Calculations on oxygen impurity at the Σ5 (310)[001] symmetric tilt boundary in fcc aluminum (0.99 solute atoms per nm²) with RPBE (remark: the same calculation in r2SCAN missed its lab check) yield a solute segregation energy from its most stable site in bulk Al to the most favourable segregation site (negative for exothermic segregation) of -0.13 eV.